Calculated properties

MnCu3 (P63/mmc)
functional: DFT-r2SCAN
maximum magnetic moment on an individual atom: 3.93 μ_B
magnetization: 0.00 T
magnitude of the spin polarization at the Fermi level: 0.00 %
E(lowest non-FM order) − E(FM): -6 meV per magnetic atom

inverse spinel MgGa2O4 (Imma, orthorhombic)
functional: DFT-r2SCAN
average volume per atom: 10.1 Å3/atom

Ga8WO12Se2 (Pm)
functional: HSE06+D3
E_form: -1.80 eV per atom

tetragonal barium manganese germanide Ba8MnGe (P4/nmm, tetragonal)
functional: DFT-r2SCAN
maximum magnetic moment on an individual atom: 3.93 μ_B
magnetization: 0.00 T
magnitude of the spin polarization at the Fermi level: 23 %
E(lowest non-FM order) − E(FM): -114 meV per magnetic atom

monoclinic Li2Ba6AgRe3N12 (P2_1/m, monoclinic)
functional: DFT-r2SCAN
D_calc: 6.65 g/cm³
energy above the lowest-energy combination of other phases: 6 meV per atom
cohesive energy per atom: 4.97 eV per atom

monoclinic silver zinc gallium sulfide AgZnGaS3 (Cm, monoclinic)
functional: derived from AMSET without the carriers' screening of phonons (r²SCAN's bands fitted to HSE06's, with spin-orbit coupling), and from the phonons' Boltzmann equation (r²SCAN)
peak p-type ZT at 600 K with the lattice thermal conductivity scaled from 300 K: 0.28

rhombohedral Pt4AsTe2 (R3m, rhombohedral)
functional: DFT-PBEsol
ρ_ph(300 K) along the highest-conductivity axis, with SOC: 20.37 μΩ-cm
ρ_max/ρ_min over crystal directions (SOC included): 10.26
Ziman electron-phonon resistivity at 77 K with SOC: 6.03 μΩ-cm
phonon-limited (1/ρ)(dρ/dT) at T = 300 K (with SOC): 0.345 % per K
Drude electron collision time at 300 K with spin-orbit effects included: 9.7 fs
unscreened plasma energy ħω_p (PBEsol, spin-orbit interaction included): 4.16 eV

tetragonal niobium cobalt germanide Nb4CoGe (P4/mcc, tetragonal), spin-orbit: if heavy
functional: DFT-r2SCAN
r2SCAN logarithmically averaged phonon energy ħω_log, with the spin-orbit coupling correction if any: 17.9 meV
clean-limit λ_L (r2SCAN, SOC-corrected where applicable): 111 nm
clean-limit coherence length (r2SCAN, with any SOC correction): 46 nm
r2SCAN Fermi-surface spread of the superconducting gap Δ_k, including any spin-orbit correction: 37 %
λ × mean-squared phonon energy from r2SCAN (SOC correction included, if any): 244 meV²
superconducting thermodynamic critical field B_c at T = 0 K: 50 mT